DFT results

BaAgCuSiTe4 (space group P31), temperature: 300 by HSE06 -> lattice part of the thermal conductivity parallel to c at room temperature (Boltzmann transport theory, HSE06 hybrid DFT) 0.52 W m⁻¹ K⁻¹
hexagonal lutetium zirconium nitride Lu3ZrN4 (space group #194) by r2SCAN -> K_0 203 GPa